Calculated properties

Au4GeSi3Y4 in Cm, no. 8 / r2SCAN meta-GGA / average distance between Si and its 3 nearest neighbours: 2.485 Å / average distance between Ge and its 3 nearest neighbours: 2.550 Å